Computed values

formula  symmetry  method  remark  energy of mixing from ZrTiO4 and HfTiO4 in the I41md structure [meV/atom]
HfZrTi2O8  Imm2  PBEsol  doubtful: the cell and its end members may not have kept one structure  0.831